Calculated properties

Compound & Functional & Remark & Zero-charge defect formation energy, tungsten-rich growth conditions, bulk hcp Zn as reference phase [eV] & Zero-charge defect formation energy, selenium-rich growth conditions, bulk hcp Zn as reference phase [eV] \\
\hline
Zn_Se defect in a free-standing 2H-WSe$_{2}$ monolayer & hybrid DFT (HSE06) & a lower bound, as the guest's own compounds aren't counted; not checked against measurements & 2.62 & 3.59 \\